According to r2SCAN+SOC, NbW2 in P-3m1 has a DOS near E<sub>F</sub> (about ±0.4 eV) of 0.464 states/eV per atom. According to r2SCAN, the point defect C<sub>N</sub> in Mn<sub>3</sub>N<sub>2</sub> in P4/mmm, no. 123 (on 1 of 16 sublattice sites) has a DOS near E<sub>F</sub> (about ±0.4 eV) of 0.313 states/eV per atom, a spin polarisation near the Fermi level of -2.34 %, a net μ<sub>spin</sub> per cell of 0.505 μ_B and a largest single-site spin moment (m<sub>max</sub>) of 3.532 μ_B. According to r2SCAN, Cm<sub>3</sub>CdO<sub>4</sub> in R-3m, no. 166 (remark: doubtful) has a DOS near E<sub>F</sub> (about ±0.4 eV) of 0.321 states/eV per atom. According to HSE12, a neutral H interstitial in YbCu4Cd in F-43m (24-atom cell) (remark: doubtful) has a DOS near E<sub>F</sub> (about ±0.4 eV) of 0.343 states/eV per atom. According to PBEsol, the neutral point defect V<sub>Be</sub> (10-fold site) in Be<sub>12</sub>Mo in I4/mmm, no. 139 (52-site supercell) has a DOS near E<sub>F</sub> (about ±0.4 eV) of 0.183 states/eV per atom. At the MS1 level, Co<sub>8</sub>CuIrAl<sub>10</sub> in P2/m, no. 10 shows a DOS near E<sub>F</sub> (about ±0.4 eV) of 0.379 states/eV per atom. At the PBEsol level, a neutral N interstitial in ZrTi3V2Si6 in Pm (24-atom cell) shows a DOS near E<sub>F</sub> (about ±0.4 eV) of 0.632 states/eV per atom. At the HLE17 level, AgSbH<sub>6</sub> in Fm-3m, no. 225 shows a DOS near E<sub>F</sub> (about ±0.4 eV) of 0.125 states/eV per atom.